CaSnF6 (P312) was studied in PBEsol, where its lowest optical phonon at the zone centre (negative if imaginary) equals 78.18 cm⁻¹, its mean electronic relative permittivity equals 2.124, its long-wavelength refractive index (mean over directions) equals 1.457 and its birefringence (extraordinary less ordinary index) equals 0.022. ordered Ba3In0.5Ga0.5O5 (I-42m) (+3% biaxial strain in the (001) plane, other dimensions held) was studied in PBEsol, where its lowest optical phonon at the zone centre (negative if imaginary) equals -81.14 cm⁻¹. AgCuZnSiS4 (I-4) was studied in PET-OMAD-S (machine-learned potential), where its lowest optical phonon at the zone centre (negative if imaginary) equals 63.98 cm⁻¹. Within r2SCAN, SrRuTeO6 (P312) (at 20 GPa) is found to have a lowest optical phonon at the zone centre (negative if imaginary) of 73.51 cm⁻¹. MgZnIn4O8 (R3m) was studied in r2SCAN, where its lowest optical phonon at the zone centre (negative if imaginary) equals 93.96 cm⁻¹, its mean lattice thermal conductivity at 300 K equals 15.03 W/(m K), its lattice thermal conductivity across the c axis at 300 K equals 15.77 W/(m K), its lattice thermal conductivity along the c axis at 300 K equals 13.57 W/(m K) and its mean lattice thermal conductivity at 300 K with a single isotope of each element equals 15.11 W/(m K). Within r2SCAN, chalcopyrite AgGaS2 (I-42d) (+1.5% uniaxial strain along [001], other dimensions held) is found to have a lowest optical phonon at the zone centre (negative if imaginary) of 36.88 cm⁻¹, a mean electronic relative permittivity of 6.248 and a long-wavelength refractive index (mean over directions) of 2.500. As measured, unstrained AgGaS2 (chalcopyrite, I-42d) has an electronic permittivity of 5.7 and a refractive index of 2.32. Sb2S2Se (R-3m) was studied in HSE06+D3, where its lowest optical phonon at the zone centre (negative if imaginary) equals 54.01 cm⁻¹. Within LDA, tetradymite (Bi2Te2S) (R-3m) (-3% uniaxial strain along [11-20]) is found to have a lowest optical phonon at the zone centre (negative if imaginary) of 43.30 cm⁻¹. Within rev-vdW-DF2, 1T-HfSe2 (P-3m1) is found to have a lowest optical phonon at the zone centre (negative if imaginary) of 94.13 cm⁻¹, a mean lattice thermal conductivity at 300 K of 7.237 W/(m K), a lattice thermal conductivity across the c axis at 300 K of 9.807 W/(m K), a lattice thermal conductivity along the c axis at 300 K of 2.097 W/(m K) and a mean lattice thermal conductivity at 300 K with a single isotope of each element of 7.309 W/(m K). η-AuSn4 (Ccce) (+1.6% biaxial strain in the (010) plane) was studied in SevenNet-l3i5 (machine-learned potential), where its lowest optical phonon at the zone centre (negative if imaginary) equals 24.32 cm⁻¹. Within PBEsol, MoTaW4 (Cmmm) is found to have a lowest optical phonon at the zone centre (negative if imaginary) of 148.5 cm⁻¹, an electron-phonon coupling constant λ of 0.217 and an electrons' mean free path at 300 K of 21.52 nm. Sr3PbS4 (Pmmm) (on the lattice of Sr3PbSe4) was studied in r2SCAN, where its lowest optical phonon at the zone centre (negative if imaginary) equals -88.79 cm⁻¹, its mean electronic relative permittivity equals 5.410 and its long-wavelength refractive index (mean over directions) equals 2.326. TiAuGa (F-43m) (on the lattice of HfAuGa) was studied in PBEsol, where its lowest optical phonon at the zone centre (negative if imaginary) equals 151.6 cm⁻¹. Within MACE-MPA-0 (machine-learned potential), Lu2PtAl3 (R-3m) is found to have a lowest optical phonon at the zone centre (negative if imaginary) of 62.66 cm⁻¹. Within HSE06, SnSi4C (Imm2) is found to have a lowest optical phonon at the zone centre (negative if imaginary) of 76.54 cm⁻¹. CdGa2SnAs4 (I-42m) was studied in MACE-MPA-0 (machine-learned potential), where its lowest optical phonon at the zone centre (negative if imaginary) equals 52.61 cm⁻¹.